Simulation summary

r²SCAN+U predicts that rhombohedral F<sub>6</sub>MoTl<sub>3</sub> (space group R-3m, No. 166) has a volume per atom of 19 Å³ per atom.
r2SCAN predicts that tetragonal Sb<sub>5</sub>Ti<sub>10</sub>Zn (space group I422, No. 97) has an Im ε<sub>inter</sub> at ħω = 3 eV of 13 and an Im ε<sub>inter</sub> at ħω = 5 eV of 9.8.
r²SCAN+rVV10 predicts that VPS4 (space group C2/m) has a hole density-of-states effective mass of 0.60 m₀, a 300 K effective density of valence-band states N<sub>V</sub> of 1.2e+19 cm^-3 and an energy offset ΔE to the next same-spin valence band of 0.36 eV.
r2SCAN predicts that monoclinic Ir<sub>8</sub>MnRh<sub>2</sub> (space group C2/m, No. 12) has a N(E<sub>F</sub>) of 0.92 per eV per atom.